Simulation summary

Calculations on Ru1 Sc2 Tc3 (space group P6₃/mmc, hexagonal) with DFT-r2SCAN yield a bulk modulus of 202 GPa.
Calculations on RaSn3 (space group P63/mmc) with DFT-r2SCAN yield a bulk modulus of 31 GPa.
Calculations on Au1 O1 Y3 (space group Cmcm, orthorhombic) with DFT-r2SCAN yield a bulk modulus of 90 GPa.
Calculations on beta-CdTeO3 (space group Pnma) with DFT-r2SCAN yield a bulk modulus of 56 GPa.
With r2SCAN+rVV10, we obtain for AlSi3C3N (space group R3m) a bulk modulus of 223 GPa.
Calculations on GeSb2O5 (space group Cmc21) with r2SCAN+rVV10 yield a bulk modulus of 57 GPa.
Calculations on Al2 N4 Sn1 Zn1 (space group Pc, monoclinic) with DFT-r2SCAN yield a bulk modulus of 181 GPa.
With r2SCAN+U, we obtain for O4 Ti3 (space group Pnma, orthorhombic) a bulk modulus of 193 GPa.